Within vdW-DF3-opt2, 1T-TaS2 is found to have a formation energy from the elements of -1.12 eV per atom. In experiments on TaS2 (phase not stated), the formation enthalpy is -354 kJ/mol (298.15 K).

Within r²SCAN, harmonic, NaLiSrMgF6 in P2_1, no. 4 is found to have a min. optical phonon freq. at Γ (DFT-r2SCAN, neg. if imag.) of 75 1/cm, a largest vibrational wavenumber at the Brillouin-zone centre (r2SCAN, LO shift omitted) of 534 1/cm, a lowest cell-doubling phonon frequency (r2SCAN, negative if imaginary) of 51 1/cm, a most negative vibrational frequency with the r2SCAN meta-GGA (0 if all frequencies are real) of 0 1/cm, a highest r2SCAN phonon frequency of 603 1/cm and a r2SCAN phonon frequency averaged over all modes of 264 1/cm.

Within r²SCAN+U, Ca2VWO6 in P2_1/c, no. 14 is found to have a highest magnetic moment on any atom of 1.99 Bohr magnetons, a Js of 0.00 T and an energetic preference for ferromagnetism over the lowest-lying alternative ordering of -27.6 meV per magnetic atom.

Within r2SCAN, MgSnVO3F3 in Pca2_1, no. 29 is found to have a formation energy from the elements of -2.86 eV per atom.

Within r2SCAN, GeB2O5 in C2, no. 5 is found to have a D_calc of 3.62 g/cc, an E_compound − E_competing phases of 77 meV/atom and a cohesive energy per atom of 6.00 eV per atom.

Within r2SCAN, NdNiAl4Ge2 in R-3m, no. 166 is found to have a modulus of elasticity in shear of 62 GPa and a tensile modulus of 151 GPa.

Within HSE06, Tl6TeO12 in R-3, no. 148 is found to have a computed Eg^dir of 0.81 eV.

PdSiSe3 in C2/m, no. 12 was studied in strained cells' levels (r²SCAN, without spin-orbit coupling), where its deformation potential constant for holes equals 1.4 eV.

As2Se3 in R-3, no. 148 was studied in r²SCAN+rVV10, where its D_calc equals 4.68 g/cc and its cohesive energy per atom equals 2.89 eV per atom. Measurements on As2Se3 (amorphous, glass) find a density of 4.64 g/cm³. Measurements on As2Se3 (phase not stated) find a cohesive energy of 2.93 eV per atom (heats of formation).

LaTaO4 in P2/c, no. 13 was studied in HSE06, where its computed Eg^dir equals 5.69 eV.

ZnCoS2 in P-4m2 was studied in r²SCAN+rVV10, where its cell volume per atom equals 18.6 Å3/atom.

BiScTe3 in Pnma, no. 62 was studied in r²SCAN+rVV10, where its bulk modulus B equals 31 GPa.